- Rb2CrU2S6 [C2/m]: r²SCAN+rVV10 shortest Cr–S bond length 2.48 Å, shortest U–S bond length 2.70 Å, shortest Rb–S bond length 3.30 Å
- CsS2AtO8 [C2/m]: r2SCAN meta-GGA shortest S–O bond length 1.44 Å, shortest At–O bond length 2.21 Å, shortest Cs–O bond length 3.22 Å
- Sr2MnCl6 [P2_1/c]: r²SCAN+U+rVV10 shortest Mn–Cl bond length 2.48 Å, shortest Sr–Cl bond length 2.90 Å
- YAuAl [Pnma]: r2SCAN meta-GGA shortest Au–Al bond length 2.61 Å, shortest Y–Au bond length 3.04 Å